{"formula": "Co2PtCu4", "sg": "R3m", "xc": "DFT-PBE", "net magnetization [Bohr magnetons per atom]": 0.50}
{"formula": "CrBiMoSb3", "sg": "Pm", "xc": "DFT-PBE", "net magnetization [Bohr magnetons per atom]": 0.52}
{"formula": "AgCuNiBi", "sg": "F-43m", "case": "on the lattice of AgCuNiSn", "xc": "DFT-PBEsol", "net magnetization [Bohr magnetons per atom]": 0.00}
{"formula": "D03 Fe3Si", "observed": "saturation moment per atom = 1.2 μB (DO3, extrapolated to 0 K)", "xc": "DFT (LDA)", "net magnetization [Bohr magnetons per atom]": 1.20}
{"formula": "FePd", "sg": "R-3m", "case": "-3% biaxial strain in the (0001) plane", "observed": "unstrained FePd (disordered fcc, Fm-3m): saturation moment per atom = 1.5 μB (298 K, atomically disordered)", "xc": "DFT-PBEsol", "net magnetization [Bohr magnetons per atom]": 1.55}
{"formula": "WV3Se2Te6", "sg": "P3m1", "xc": "DFT-PBE", "net magnetization [Bohr magnetons per atom]": 0.20}
{"formula": "NaPdFeF6", "sg": "P4_2nm", "xc": "PBE+U", "net magnetization [Bohr magnetons per atom]": 0.33}
{"formula": "Li2La2V3O10", "sg": "I4/mmm", "xc": "DFT-r2SCAN", "net magnetization [Bohr magnetons per atom]": 0.18}